Calculated properties

At the HSE level, barium incorporated on the hafnium sublattice neighboring titanium incorporated on the hafnium sublattice in monoclinic HfO2 (charge -1, spin 1/2, about C1 symmetry, nucleus: Hf with 7 O at 1.98 to 2.31 Å, 2.23 Å from the atom with the most spin) (remark: this charge is never the stable one; the isotropic part lacks core polarization) shows an isotropic ¹⁷⁷Hf hyperfine coupling a of -17.9 MHz and an axial ¹⁷⁷Hf hyperfine coupling b (A∥ = a + 2b) of 0.58 MHz.